- monoclinic Au₂Ag₃In₅Sn₂ [Cm, No. 8], (001) in-plane biaxial strain of +2%, no out-of-plane cell relaxation: GGA-PBEsol avg. NN distance r_NN 2.872 Å, min. Sn–1NN distance 2.907 Å, longest Sn–neighbour distance in the first coordination sphere 3.594 Å
- orthorhombic ordered Ni₂Ge₀.₅Si₀.₅ [Pmc2₁, No. 26]: GGA-PBEsol formation enthalpy -0.50 eV/atom